Calculated properties

Formula	Space group	Case	Functional	Remark	Result
Mn6InGaC2	Fm-3m	-1% uniaxial strain along [001]	AM05	-	density of states within about 0.2 eV of the Fermi energy 1.257 states/eV per atom; spin polarization near the Fermi level -18.30 %; maximum spin magnetic moment on a single atom 2.554 Bohr magnetons
4H-Ag	P63/mmc	-	DFT (PBEsol)	without LO-TO splitting	highest Γ-point phonon frequency 180 cm-1